Computed values

La₂SiO₅(1̄01) (X1 oxyorthosilicate type) covered by Mg(0001) by r2SCAN+rVV10 → equilibrium interface separation deq 1.96 angstrom
Cu(001) on LiCl(001) (rock salt structure) by r2SCAN+rVV10 → equilibrium interface separation deq 2.79 angstrom
YB₆(111) (calcium hexaboride type) covered by Ti(0001) by r2SCAN+rVV10 → equilibrium interface separation deq 1.59 angstrom
AlN(112̄0) (wurtzite type) covered by Re(0001) by r2SCAN+rVV10 → equilibrium interface separation deq 2.13 angstrom
SiC(112̄0) (4H structure) covered by Cu(111) by r2SCAN+rVV10 → equilibrium interface separation deq 1.84 angstrom
Pt(001) on LaInO3(100) (orthorhombic perovskite structure) by r2SCAN+rVV10 → equilibrium interface separation deq 1.88 angstrom
Pd(001) on BeAl2O4(101) (olivine structure) by r2SCAN+rVV10 → equilibrium interface separation deq 1.32 angstrom
Ir(111) on Si2N2O(010) (sinoite structure) by r2SCAN+rVV10 → equilibrium interface separation deq 1.78 angstrom
Sn-terminated SrSnO₃(010) (orthorhombic perovskite type) covered by TiN(001) by r2SCAN+rVV10 → equilibrium interface separation deq 2.11 angstrom
Cu(111) on Ti-ended Ti2AlC(0001) (211 MAX structure) by r2SCAN+rVV10 → equilibrium interface separation deq 2.25 angstrom
BaO(001) (rock salt type) covered by Sc(0001) by r2SCAN+rVV10 → equilibrium interface separation deq 2.34 angstrom
Ni(001) on SnO2(100) (rutile structure) by r2SCAN+rVV10 → equilibrium interface separation deq 1.34 angstrom
MoO₂(1̄01) (tugarinovite type) covered by Rh(001) by r2SCAN+rVV10 → equilibrium interface separation deq 1.32 angstrom
GeO₂(110) (rutile structure) covered by Sb(0001) by r2SCAN+rVV10 → equilibrium interface separation deq 2.48 angstrom
ZnWO₄(010) (wolframite type) covered by Au(001) by r2SCAN+rVV10 → equilibrium interface separation deq 2.37 angstrom
K(110) on Hf-ended SrHfO3(101) (orthorhombic perovskite structure) by r2SCAN+rVV10 → equilibrium interface separation deq 1.90 angstrom
CaMoO₄(112) (scheelite type) covered by Cu(001) by r2SCAN+rVV10 → equilibrium interface separation deq 1.44 angstrom
SrHfO₃(001) (orthorhombic perovskite type) covered by TiN(001) by r2SCAN+rVV10 → equilibrium interface separation deq 2.07 angstrom
HfGeO₄(112) (scheelite type) covered by Ir(111) by r2SCAN+rVV10 → equilibrium interface separation deq 1.74 angstrom
LiNbO₃(112̄0) (lithium niobate type) covered by Bi(0001) by r2SCAN+rVV10 → equilibrium interface separation deq 2.45 angstrom
CdF₂(111) (fluorite type) covered by CuAu(101) by r2SCAN+rVV10 → equilibrium interface separation deq 1.99 angstrom
MgF₂(100) (rutile type) covered by Ir(001) by r2SCAN+rVV10 → equilibrium interface separation deq 2.24 angstrom
Si-terminated La₂SiO₅(010) (X1 oxyorthosilicate type) covered by Cu(001) by r2SCAN+rVV10 → equilibrium interface separation deq 1.71 angstrom
MgGa₂O₄(001) (spinel type) covered by Ni(111) by r2SCAN+rVV10 → equilibrium interface separation deq 2.12 angstrom